DFT-HSE06 run on cubic LiMg2MnH6 (space group Fm-3m) finished: calculated electronic band gap = 3.8 eV
DFT-r2SCAN run on hexagonal U3Rh2CuZn3 (space group P-62m) finished: calculated electronic band gap = 0.0 eV
DFT-HSE06 run on rhombohedral Ag6V2O7 (space group R-3) finished: calculated electronic band gap = 1.6 eV
DFT-HSE06 run on Ag3BiS3 (space group R3m) finished: calculated electronic band gap = 1.9 eV
DFT-HSE06 run on trigonal Lu2CuSe3Br (space group P3m1) finished: calculated electronic band gap = 1.3 eV
HSE06+D3 run on trigonal Hf2BCl2 (space group P-3m1) finished: calculated electronic band gap = 0.0 eV
DFT-PBEsol run on tetragonal NaBiV2O6 (space group I4mm) finished: calculated electronic band gap = 0.2 eV
DFT-HSE06 run on LiC3I (space group P-1) finished: calculated electronic band gap = 0.0 eV
r2SCAN+rVV10 run on rhombohedral Sr3S2I2 (space group R-3m) finished: calculated electronic band gap = 3.0 eV
DFT-r2SCAN run on Li5MgZnN3 (space group R3m) finished: calculated electronic band gap = 1.7 eV
DFT-HSE06 run on orthorhombic Au5S2Br (space group Imma) finished: calculated electronic band gap = 1.8 eV
DFT-HSE06 run on cubic CsSrLaWO6 (space group F-43m) finished: calculated electronic band gap = 3.9 eV
DD-r2SCANH run on Na4LiF5 (space group I4/mmm) finished: calculated electronic band gap = 13.1 eV
DFT-r2SCAN run on CsBaSF (space group P4/nmm) finished: calculated electronic band gap = 2.7 eV
r2SCAN+rVV10 run on Ba2PoTe4 (space group C2/m) finished: calculated electronic band gap = 0.0 eV
PBE0 run on monoclinic CsCO2F (space group Cm) finished: calculated electronic band gap = 7.5 eV